Computed values

## F-terminated m-HfO2(-111) (18.3 F nm⁻²), reaction Hf* + 4 F* + 2 CH3SH(g) → Hf vacancy + HfF2(SCH3)2(g) + 2 HF(g) at a top Hf atom (originally bonded to 6 F; already out on the surface, 6.3 Å from its lattice site), for a reconstructed variant of the surface, lateral cell area 1.31 nm²
ωB97M-V//r²SCAN+rVV10 results
remark: r2SCAN+rVV10 missed its lab check on which materials etch; the surface has many rebuilt forms, and lower ones may exist; the surface is metastable, as it has a lower form
overall reaction energy per atom removed: 4.47 eV

## TiF4 adsorbed on Si-terminated C54-TiSi2(111) precovered with 17.6 H per nm², 1.36 nm² cell
rev-vdW-DF2 results
remark: this method missed its lab check on clean surfaces; the surface itself rearranges; the layer has a lower arrangement that the search missed; the search may have missed a lower arrangement of the layer; may include a further rebuilding of the surface
adsorption energy (negative if bound): -0.25 eV
change in adsorption energy from the clean surface (positive if weaker): -0.03 eV

## a free-standing (101) film of 8 cation layers cut from polar orthorhombic (Pca21) ZrO2, polar axis c, with 1 × (O²⁻ added on the positive face and O²⁻ taken off on the negative face) per 37 Å² cell
HSE06 on r²SCAN+rVV10 geometries results
remark: not checked against measurements; includes the effect of the field from its faces' net charge; the bare film is only metastable
energy change from the bare film (per pair of charges put on the faces, negative if favorable): -0.356 eV

## OH-terminated amorphous Ta2O5 (4.7 OH nm⁻²), C atom (in C5H16NSi, which has no bond to the surface; bonded to 3 H and N; C-N 1.49 Å) of reacted SiMe3(NMe2) (turned into C5H16NSi (with H from the slab, with no bond to the surface)), surface coverage 0.79 nm⁻²
HSE06 ΔSCF on r²SCAN+rVV10 geometries results
remark: not checked against measurements; one small patch, and a learned potential made the glass; the surface is metastable, as it has a lower form; other products may be lower
core-level C 1s binding-energy shift (relative to C bonded to 3 H and N in gaseous SiMe3(NMe2)): -0.08 eV

## α-cristobalite SiO2(101) slab with single (Q3) silanols at a coverage of 4.9 nm⁻², V atom (in Cl3V; bonded to 3 Cl, and to 2 O of the surface) of the adsorbed product of the step O-H* + VCl4 → O-VCl3* + HCl, surface coverage 0.61 nm⁻²
r²SCAN ΔSCF on r²SCAN+rVV10 geometries results
remark: its lab check passed, but had no case like this; its calibration, in a metal, may not carry over; the product may have lower forms; less sure, as electrons probably drifted into a level that the hole pulls down; about the mean of a spin-split line; less sure for a transition metal in a compound
core-level V 2p3/2 binding energy (from the vacuum level of the adsorbate-free surface, calibrated to one measured line): 522.62 eV

## P absorbed interstitially just under the (110) surface of Mo, P in its lowest-energy position at depths up to 2.15 Å, 1.8 atoms nm⁻²
rev-vdW-DF2 results
remark: metastable, as a structure with a displaced host atom lies over 1 eV lower
vibrational frequency of P in the fixed host (lowest of three modes): 384 cm⁻¹
vibrational frequency of P in the fixed host (middle of three modes): 426 cm⁻¹
vibrational frequency of P in the fixed host (highest of three modes): 587 cm⁻¹

## cubic purple plague in Fm-3m, vanadium incorporated on the Au sublattice, chemical potentials bounded by the elemental phases or spontaneous vacancy formation, competing compounds not considered
optB86b-vdW on r²SCAN geometries results
remark: not checked against measurements
solution energy (Au-rich, V from bulk V): 3.36 eV
solution energy (Al-rich, V from bulk V): 2.04 eV

## surface reaction HCOOH(ads) → HCOO(ads) + H(ads) on Cp-covered Ru(10-15) (1.8 Cp nm⁻²), cell cross-section 1.69 nm^2
r²SCAN+rVV10//rev-vdW-DF2 results
remark: the same calculation in rev-vdW-DF2 missed its lab check on clean surfaces' barriers
activation barrier from the adsorbed reactant: 0.39 eV
reverse activation barrier from the separately adsorbed products: 2.04 eV

## Mo3Si in Pm-3n, dissolved Ir, rich limits set by the pure elements or spontaneous vacancies, ignoring other compounds
RPBE on r²SCAN geometries results
remark: the same calculation in r2SCAN missed its lab check; this route is in doubt
equilibrium activation energy of diffusion by Mo vacancies, from its most stable site (Mo-rich): 5.02 eV
equilibrium activation energy of diffusion by Mo vacancies, from its most stable site (Si-rich): 3.57 eV

## N(CH3)2 on Si-terminated NbSi2(10-12) with 13.7 preadsorbed Si atoms per nm², cell cross-section 1.53 nm^2
r²SCAN+rVV10//rev-vdW-DF2 results
remark: the same calculation in rev-vdW-DF2 missed its lab check on clean surfaces; the surface itself rearranges; the layer rearranges into a higher form than its reference, and a lower one may exist; the layer has a lower arrangement that the search missed
formation energy (against CH4(g), NH3(g) and H2(g)): 0.93 eV
change in adsorption energy from the clean surface (positive if weaker): 0.24 eV

## germanium dangling bond back-bonded to three oxygen atoms near the interface of GeO2 with Ge(001), 3.7 Å into the amorphous GeO2 from interface 2, total charge 0, reaction: Ge-H + NH3 → Ge-NH2 + H2
RPBE results
remark: one path at one site in one model; the bonds that change differ from those named; more than one step, with one saddle converged; the products have a lower arrangement; not checked against measurements
reverse barrier: 1.11 eV

## In-Zn-O in the amorphous phase (In:Zn at. ratio 5:1), O atom (neighbours In at 2.04 Å (which has 5 O), In at 2.08 Å (5 O), In at 2.20 Å (6 O)), quenched structure 5, no defects, broadening of 1 eV, energy axis shifted so the ZnO peak matches experiment
LAK with a full core hole on r²SCAN geometries results
remark: not checked against measurements; a learned potential made the glass
peak cross-section of the O K-edge absorption (1st of 5 peaks): 0.78 Mb
peak cross-section of the O K-edge absorption (2nd of 5 peaks): 0.70 Mb
peak cross-section of the O K-edge absorption (3rd of 5 peaks): 0.66 Mb
peak cross-section of the O K-edge absorption (4th of 5 peaks): 0.46 Mb
peak cross-section of the O K-edge absorption (5th of 5 peaks): 0.37 Mb

## bare NiSi (010) substrate (Pnma axes, b < a, c), Cl atom (bonded to Al, and to Si of the surface) of intact adsorbed AlMeCl2, surface coverage 0.89 nm⁻²
r²SCAN ΔSCF on r²SCAN+rVV10 geometries results
remark: not checked against measurements; the thin slab distorts; the surface is metastable, as it has a lower form; at best metastable, as a reacted form is lower
core-level Cl 2p3/2 binding-energy shift (relative to Cl bonded to Al in gaseous AlMeCl2, after adding the adsorbate-free surface's work function): -1.67 eV
initial-state part of the Cl 2p3/2 shift (relative to Cl bonded to Al in gaseous AlMeCl2, after adding the adsorbate-free surface's work function): 1.17 eV
final-state (screening) part of the Cl 2p3/2 shift (relative to Cl bonded to Al in gaseous AlMeCl2, after adding the adsorbate-free surface's work function): -2.84 eV

## amorphous In-Ga-Zn-O (In:Ga:Zn = 5:1:6), In atom (with a share of the trapped electrons; neighbours O at 2.11, 2.12 and 2.20 Å; nearest metal Zn at 3.06 Å; 1.71 Å from the defect) at an O vacancy with one H 2.7 Å away (charge -1; as H on metal; the missing O was bonded to 2 In and 2 Zn; the metals nearest to the vacant site are In at 1.7 Å, Zn at 1.9 Å, In at 2.0 Å, Zn at 2.7 Å and Ga at 3.6 Å)
HSE06 ΔSCF on r²SCAN geometries results
remark: not checked against measurements; a learned potential made the glass; it may ionize in a larger cell; metals trap two of the electrons, and in HSE06 such forms are almost never as stable as charge +1; without the cell's charged background, about 0.2 eV higher per unit of positive charge
core-level In 3d binding-energy shift (relative to its element's mean in the defect-free film): -0.79 eV

## Ga-Zn-O in the amorphous phase (Ga:Zn at. ratio 1:1), O atom (bonded to 1 Ga and 3 Zn; 2.84 Å from the defect) at an O vacancy holding one H (charge -1; as H on metal; the missing O was bonded to 2 Ga and 1 Zn; nearest metals Ga at 1.7 Å, Ga at 2.0 Å, Zn at 2.2 Å, Ga at 3.6 Å and Ga at 3.6 Å)
DFT (r2SCAN) results
remark: not checked against measurements; a learned potential made the glass; metals trap two of the electrons; without the cell's charged background, about 0.2 eV higher per unit of positive charge; with the core hole its sign may differ
initial-state O 1s binding-energy shift (relative to its element's mean in the defect-free film): 0.37 eV
initial-state O 1s binding-energy shift (relative to the same atom without the defect): -0.23 eV

## Si–O bond cleavage in Si(OH)3-OH by H2O in the aqueous phase, microsolvated with 1 extra H2O, in neat H2O, associative (via adduct)
ωB97M-V/SMD//B3LYP-D4 results
remark: this method missed its lab check
Gibbs energy of the reactant complex relative to the separated reactants (25 °C): 12.4 kJ/mol
Gibbs energy of the first transition state relative to the separated reactants (Si-O forms, 25 °C): 64.3 kJ/mol
Gibbs energy of the intermediate relative to the separated reactants (adduct, 25 °C): 60.4 kJ/mol
Gibbs energy of the second transition state relative to the separated reactants (Si-O breaks and 2 H transfers, 25 °C): 106.5 kJ/mol
Gibbs energy of the product complex relative to the separated reactants (25 °C): 12.7 kJ/mol

## a free-standing (110) film of 6 cation layers cut from tetragonal (P42/nmc) HfO2, indexed on a 3.6 × 3.6 × 5.2 Å cell, with 1 NH3 taken up on each face per 26 Å² cell
r²SCAN+rVV10 results
remark: not checked against measurements; it may have no barrier to the lower form; sensitive to the arrangement of H; only metastable; the k-mesh can miss a band edge
electron affinity (from the bulk band edge, mean of both faces): 1.57 eV

## zinc-blende ZnS in F-43m, interstitial Cr
DFT (r2SCAN) results
Bader charge of the Cr atom (defect charge +3): 1.36 e
Bader charge of the Cr atom (defect charge +2): 1.18 e
Bader charge of the Cr atom (defect charge +1): 0.86 e
Bader charge of the Cr atom (defect charge 0): 0.76 e

## In-Ga-O in the amorphous phase (In:Ga at. ratio 1:2), O atom (bonded to 3 Ga; 2.28 Å from the defect) at an O vacancy holding two H (charge 0; as two H on metals; the missing O was bonded to 3 Ga; nearest metals Ga at 1.9 Å, Ga at 2.3 Å, Ga at 2.7 Å, Ga at 3.0 Å and Ga at 3.3 Å)
HSE06 on r²SCAN geometries results
remark: such values missed their lab check; a learned potential made the glass; includes a lasting rearrangement of the glass
quadrupole coupling C_Q of ¹⁷O: 5.73 MHz

## beta-gallium oxide, pair made of S incorporated on the O sublattice and Li incorporated on the Ga sublattice, charge state +2, 6-fold coordinated Ga site and 4-fold coordinated O site, C1 symmetry but close to Cs
HSE06 at r²SCAN's lattice results
mean distance from S to 2 O neighbours (for the defect's S): 1.578 Å
bond length Li-O (the shortest at the defect): 1.775 Å

## amorphous In-Ga-Zn-O (In:Ga:Zn = 1:3:2), Zn atom (bonded to 3 O; to 4 O without the defect; 1.84 Å from the defect) at an O vacancy (charge 0; the missing O was bonded to 1 In and 2 Zn; nearest metals Zn at 1.8 Å, In at 1.8 Å, Zn at 1.8 Å, In at 3.4 Å and In at 3.4 Å)
DFT (r2SCAN) results
remark: not checked against measurements; a learned potential made the glass; with the core hole its sign may differ
initial-state Zn 1s binding-energy shift (relative to its element's mean in the defect-free film): 0.55 eV
initial-state Zn 1s binding-energy shift (relative to the same atom without the defect): 0.94 eV

## Ga-Zn-O in the amorphous phase (Ga:Zn at. ratio 1:5), Zn atom (bonded to 4 O; 2.81 Å from the defect) at an O vacancy (charge +2; the missing O was bonded to 1 Ga and 2 Zn; nearest metals Zn at 2.0 Å, Zn at 2.7 Å, Ga at 2.7 Å, Zn at 2.8 Å and Zn at 3.0 Å)
DFT (r2SCAN) results
remark: such values missed their lab check; a learned potential made the glass; includes a lasting rearrangement of the glass
quadrupole coupling C_Q of ⁶⁷Zn: -22.9 MHz
field-gradient asymmetry η: 0.83

## c-silicon, pair made of interstitial Li and the vacancy, charge +1, spin 1, about C3v symmetry, nucleus: Si with 4 Si at 2.35 to 2.36 Å, 5.78 Å from the atom with the most spin, mean of 6 alike
r²SCAN on HSE06 geometries results
remark: the isotropic part lacks core polarization
isotropic ²⁹Si hyperfine coupling a: -4.10 MHz
axial ²⁹Si hyperfine coupling b (A∥ = a + 2b): -1.12 MHz

## Ba/Ta co-substituted Pca2₁ Hf0.5Zr0.5O2 (Ba on 3.12% of cation sites, Ta on 6.25% of cation sites), no applied stress, one SQS realization with cell contents Zr15Hf14Ta2BaO64
r²SCAN+rVV10 results
remark: not checked against measurements
lattice constant a: 5.269 Å
lattice constant b: 5.057 Å
lattice constant c: 5.082 Å